Calculated properties

formula, symmetry, case, theory, remark, result
Si36N22C28H54 model of a-SiCN:H at 39 at% H, -, "reaction Si-C + HCl → Si-Cl + H-C of one molecule with one Si-C bond, for cleavage of one typical 1.85 Å bond between the Si under attack (bound to 1 H, 1 N, 2 C) and the departing C (bound to 1 H, 3 Si, at 106°, 110° and 116° to that bond)", r2SCAN+rVV10, not checked against measurements; the glass is a bond-switching model, pre-reactive complex energy relative to the separated reactants (free molecule and empty glass) -0.23 eV
low-density non-crystalline InGaZnO4 (mass density 5.53 g/cm³), -, "Zn atom (bonded to 3 O at 1.81 to 2.04 Å), sample 3, generated by quenching, no defect introduced", r2SCAN, such values missed their lab check; a learned potential made the glass, C_Q(⁶⁷Zn) 53.2 MHz; ηQ 0.81
gaseous ReMe4, -, name: tetramethylrhenium, ωB97M-V//ωB97X-D3(BJ), not checked against measurements, adiabatic ionisation potential (AIP) 6.22 eV; E(neutral) − E(anion) with both at the neutral equilibrium geometry 0.45 eV; adiabatic electron affinity (AEA) 0.72 eV; vertical electron detachment energy of the anion 0.89 eV
the reaction Ru(EtCp)2* → Ru(cyclo[C(CH2CH3)CCHCHCH])(EtCp)* + H* on Ru(10-15), -, -, harmonic transition-state theory on RPBE//rev-vdW-DF2, "the barrier may be too low, as DFT didn't follow the whole path", "log10 of the reverse rate coefficient in s⁻¹ per surface site at 300 °C, for unit coverages of the reacting species -8.1; log10 of the reactive sticking coefficient at 300 °C -6.0"
a-InZnO (In:Zn = 1:5), -, "O atom (bonded to 2 In and 2 Zn; 3.45 Å from the defect) at interstitial H (charge +1; as a hydroxyl; nearest metals Zn at 2.5 Å, Zn at 2.5 Å, Zn at 2.6 Å, Zn at 2.7 Å and Zn at 2.8 Å)", r2SCAN, "not checked against measurements; a learned potential made the glass; includes a lasting rearrangement of the glass; without the cell's charged background, about 0.2 eV higher per unit of positive charge; with the core hole its sign may differ", initial-state O 1s core-level shift (CLS) from the mean O binding energy in the defect-free film 0.57 eV; initial-state O 1s core-level binding energy shift relative to the same atom in the defect-free structure 0.26 eV
aqueous cleavage of the Si-O bond of Si(CH2Cl)(OH)2-OSiH3 (a cluster model of a low-k film or a silane's monolayer) by H3PO4, -, "3 added explicit waters, c(etchant) = 1 mol/L, along the associative path", r2SCAN-D4/SMD//B3LYP-D4, this method missed its lab check, activation free energy at 25 °C (largest rise from the reactants or any earlier minimum) 66.9 kJ/mol; per-bond log10 TST rate (rate in s⁻¹) for 1 M etchant at T = 25 °C 1.1
ZrF2Cl⁺ formation from gas-phase ZrF2Cl2 (e⁻ + ZrF2Cl2 → ZrF2Cl⁺ + Cl + 2e⁻), -, -, PBE0-D3(BJ)//ωB97X-D3(BJ), not checked against measurements, 0 K thermochemical threshold energy 12.87 eV
CpRh(C2H4)2/purge/O3/purge sequence for thermal Rh ALD on Rh(211), -, "doses: 10 Pa for 2 s then 100 Pa for 10 s, with 5 s purges", a mean-field microkinetic model on optB88-vdW//rev-vdW-DF2 (worse than guessing on published processes), "this model missed its lab check; every site acts as a step edge in the model; the precursor already loosens a ligand as it lands; the model has no sink for the precursor's carbon, so any that stays limits growth; saturation is unsure, as dense layers rebuild the surface; no growth of Rh, with solid RhO2 favoured; that may be false, as this functional puts deposition too far uphill", net growth per cycle (GPC) of Rh at 100 °C 0.00 atoms/nm²
"lone Li adatom on a suspended h-BN sheet, one layer thick, with a tetravacancy of one N and its three neighbours, its 6 edge atoms replaced by O", -, -, HSE06+rVV10 on r2SCAN+rVV10 geometries, the same calculation in r2SCAN+rVV10 missed its lab check, "E_ads at the most favorable site, referenced to the isolated atom, positive for binding 0.98 eV; energy at the most stable site relative to an adatom on the pristine sheet -0.84 eV"
third transition state in the aqueous oxidation of the Ge-Si bond of GeH(SiH3)F-SiH3 (a cluster model of SiGe) by HO2⁻, -, "3 further explicit waters, etchant at 1 mol/L, multistep oxidation; at this point: Ge-O forms, Ge-Si breaks, O-O breaks and H transfer", B3LYP-D4/C-PCM, -, d(Ge–Si) for the bond to the leaving group 2.787 Å; imaginary-mode frequency νi (magnitude) 322 cm^-1; bond-forming Ge–O distance 2.599 Å; bond angle between the attacking and departing groups 37 deg
HiPr-amd adsorbed on Co/Si-terminated CoSi2(110), -, "HiPr-amd: N,N'-diisopropylacetamidine", rev-vdW-DF2, this method missed its lab check, "adsorption energy (negative values indicate binding) -1.73 eV; ΔE_form with CH4, NH3 and H2 gases as the energy reference 4.97 eV"
α-cristobalite SiO2(101) surface with a single-silanol density of 4.9 nm⁻², -, "reaction O-H* + MoOCl4 → O-MoOCl3* + HCl, lateral cell area: 1.63 nm²", r2SCAN+rVV10, not checked against measurements, E(adsorbed products) − E(separated reactants) -0.71 eV; E(separated products) − E(separated reactants) -0.21 eV; product desorption energy 0.51 eV
wet-chemical scission of the aluminum silicate model compound Al(OH)2(H2O)–OSi(OH)3 at its Al–O bond by aqueous H2O2 along a pathway that conserves the O–O bond, -, "extra explicit waters: 3, etchant: 1 M, path: new group binds to the metal first", LC-ωPBE-D3(BJ)/SMD//B3LYP-D4, "this method missed its lab check; includes the metal's uptake of water; the metal may hold too few waters; forms with a further bridge, which can be much lower, were left out", "Gibbs free energy of association of the separated reactants into the reactant complex at 25 °C -7.9 kJ/mol; ΔG‡(TS1) vs. separated reactants (Al–O formation, 25 °C) 4.8 kJ/mol; Gibbs free energy at 25 °C of intermediate Int1 (after the metal binds a new ligand other than water, before bond cleavage) referenced to the infinitely separated reactants 6.2 kJ/mol; free energy of the hydrogen-transfer transition state TS2 with respect to the isolated reactants at 25 °C 15.3 kJ/mol; second-intermediate free energy referenced to the free reactants (bond not yet broken, entering group other than water bonded to the metal, 25 °C) 9.8 kJ/mol; relative Gibbs energy of the third transition state (hydrogen transfer, 25 °C, separated reactants = 0) 39.7 kJ/mol"
formation of the Cl⁺ fragment ion from gaseous CHF2Cl⁺ by neutral loss of CHF2, -, -, ωB97M-V//ωB97X-D3(BJ), "not checked against measurements; may be wrong, to judge by measurements", dissociation energy (T = 0 K) 4.82 eV
a-InGaO (In:Ga = 1:2), -, "H atom (of a hydroxyl; nearest O at 1.000 and 1.61 Å; its O has In at 2.13 Å (which has 6 O), In at 2.19 Å (5 O), In at 2.30 Å (6 O)) at interstitial H (charge +1; as a hydroxyl; nearest metals Ga at 2.5 Å, In at 2.6 Å, In at 2.6 Å, In at 2.9 Å and In at 2.9 Å)", r2SCAN, "such values missed their lab check, which had only other elements; a learned potential made the glass; includes a lasting rearrangement of the glass", nuclear quadrupole coupling constant C_Q of ²H 0.193 MHz; ηQ 0.10
single platinum atom substituted into the copper lattice 2.1 Å beneath the (111) face, -, -, rev-vdW-DF2, this method missed its lab check on pure metals, "substitution energy E_sub (Pt on the Cu site, elemental solid reference states) -0.45 eV; segregation energy relative to the equivalent site 4.1 Å below the surface (negative if this site is favored) 0.13 eV"
gaseous SiH2(OiPr), -, name: dihydrido(isopropoxo)silicon, PBE0-D3(BJ)//ωB97X-D3(BJ), not checked against measurements, vertical ionization energy 7.89 eV; adiabatic ionisation potential (AIP) 6.88 eV; E(neutral) − E(anion) with both at the neutral equilibrium geometry 0.45 eV; adiabatic electron affinity (AEA) 1.20 eV; vertical electron detachment energy of the anion 1.89 eV
[Ru(H2O)6]³⁺(aq) + CH4N2O(aq) ⇌ [Ru(CH4N2O)(H2O)5]³⁺(aq) + H2O, -, "ligand, in any protonation state: urea", ωB97M-V/SMD//B3LYP-D4 with no outer waters, this method missed its lab check; the method's mean absolute error on like measurements is 8.1 log units, log10 of the complex formation constant at 25 °C 3.9; ΔrG⦵(25 °C) -22.5 kJ/mol
dissociation of adsorbed CH3Cl into adsorbed CH3 and an adsorbed Cl atom on Si-terminated IrSi(011) (axes b < a < c), -, -, rev-vdW-DF2, this method missed its lab check, barrier height from the adsorbed reactant to the transition state 0.69 eV; apparent activation energy relative to the gas-phase reactant 0.21 eV
BHF* → BF* + H* on Mo(110), -, -, optB88-vdW//rev-vdW-DF2, the same calculation in rev-vdW-DF2 missed its lab check, barrier height from the adsorbed reactant to the transition state 0.08 eV
NiAl, Pm-3m, "Fe migration by the vacancy mechanism, on Al's site, paired with a vacancy of Al", optB86b-vdW on r2SCAN geometries, not checked against measurements; activation energies built on it missed their lab check, "barrier to long-range 3D migration 2.19 eV; highest saddle-point energy for solute jumps, relative to the most stable solute–vacancy pair 2.19 eV"
bare C54-TiSi2(001) versus amorphous SiO2 with 4.1 OH per nm², -, "initial uptake of tricarbonyl(trimethylenemethane)ruthenium after the inhibitor pyridine (100 Pa; a layer with a one-molecule gap in each cell wherever it stays), precursor at 10 Pa", transition-state theory on rev-vdW-DF2//r2SCAN+rVV10 (no better than guessing on published processes), "this method missed its lab check on sticking probabilities; first steps on ideal surfaces, not a film's selectivity; one patch of a glass that a learned potential made; the limits are for a further step that takes 1 s or no time; the reference surface relaxed to a lower form; the slab has a lower form; this approach missed its lab check on selectivity; uptake on TiSi2(001) is rough", lower bound on log10 of the TiSi2(001):SiO2 uptake-rate ratio at 250 °C -9.6; lower bound on log10 of the TiSi2(001):SiO2 uptake-rate ratio at 350 °C -8.1; upper bound on log10(r_TiSi2(001)/r_SiO2) at 250 °C -7.2; upper bound on log10(r_TiSi2(001)/r_SiO2) at 350 °C -4.1
amorphous Ga-Zn oxide (Ga:Zn = 1:2), -, "O atom (bonded to 1 Ga and 2 Zn; 3.24 Å from the defect) at an O vacancy (charge 0; the missing O was bonded to 1 Ga and 2 Zn; nearest metals Zn at 1.4 Å, Ga at 1.5 Å, Zn at 2.2 Å, Ga at 3.2 Å and Ga at 3.5 Å)", r2SCAN, not checked against measurements; a learned potential made the glass; with the core hole its sign may differ, initial-state O 1s core-level shift (CLS) from the mean O binding energy in the defect-free film -0.13 eV; initial-state O 1s core-level binding energy shift relative to the same atom in the defect-free structure 0.26 eV
wurtzite aluminium nitride, "P63mc, No. 186", "Y_{Al}, most stable geometry for each charge state", r2SCAN, not checked against measurements, "P_min (q = 0), lowest principal value of the elastic dipole tensor Pij (P > 0 for expansion) 13.4 eV; P2 (q = 0), elastic dipole tensor eigenvalue with P1 ≤ P2 ≤ P3 (positive for expansion) 18.5 eV; largest principal value of the elastic dipole tensor in charge state 0 (positive for lattice expansion) 18.5 eV"